Computed values

When Na$_2$SiMoN$_4$ (space group #82) is calculated with HSE06 (remark: doubtful), the hole mass (harmonic mean over directions) is 1.942 m_e.
We ran LDA on monoclinic benzene (C$_6$H$_6$) (at 4 GPa) (remark: doubtful) and found that its hole mass (harmonic mean over directions) is 1.727 m_e.